Calculated properties

| Compound | Symmetry | Case | Method | Seebeck coefficient α for a doping density of 1e+18/cm³ at room temperature [uV/K] | Seebeck coefficient α for a doping density of 1e+19/cm³ at room temperature [uV/K] | Seebeck coefficient α for a doping density of 1e+20/cm³ at room temperature [uV/K] | Seebeck coefficient α for a doping density of 1e+21/cm³ at room temperature [uV/K] |
|---|---|---|---|---|---|---|---|
| ZnGaAlTe$_{4}$ | #82 | hole transport | HSE06 + SOC | 480 | 285 | 115 | 35 |